Calculated properties

* reactant complex of the gas-phase protolysis SiH(N(CH3)2)3 + HCl → SiCl(N(CH3)2)3 + H2, S = 0: ωB97X-D3(BJ) H-H distance (bond that the reaction forms) 2.97 Å, H-H Mayer bond order (bond that the reaction forms) 0.00